Simulation summary

(0001)-oriented wurtzite AlN between short-circuited (110)-oriented RuAl electrodes, 8 cation planes thick, CsCl-type RuAl strained to fit the film, abrupt single-domain model, polarized from bottom to top, with one N moved from the film's outermost layer into the electrode at the bottom interface, one per 83 Å², neutral cell
functional: r2SCAN+rVV10
remark: not checked against measurements; the electrode is strained by up to 6.2%
distance from the vacancy to the nearest Ru atom after relaxation: 1.49 Å
distance from the vacancy to the nearest N atom after relaxation: 2.98 Å
distance from the vacancy to the nearest Al atom after relaxation: 1.79 Å
relaxed N–Ru nearest-neighbor distance of the moved N: 1.99 Å
relaxed N–Al nearest-neighbor distance of the moved N: 1.89 Å